DFT results

Calculations on Ca_Hf–Fᵢ in m-hafnium(IV) oxide (net magnetization 1 μB (q = -2), 0 μB (q = -3), metastable geometry for q = -3) with DD-r2SCAN (remark: one charge is never the lowest (negative U); such barriers missed their lab check, and real ones can be far lower) yield an Eb,n (classical, CC diagram, q = -2 before capture) of 0.45 eV and a Marcus barrier for electron capture in charge state -2 of 0.62 eV.
With PBEsol, we obtain for the band of the rock of CH3 bonded to N (the 3rd highest in wavenumber of 4 such; 2 modes per cell) at the reacting site after the step O-H* + SiMe2(NMe2)2 → O-SiMe(NMe2)2* + CH4 on α-cristobalite SiO₂(101) surface with 4.9 single silanol groups per nm² (1.6 nm² per periodic cell) (remark: such values missed their lab check in r2SCAN+rVV10; the product may have lower forms) an intensity-weighted harmonic frequency ΣI_iω_i/ΣI_i of 1134 1/cm.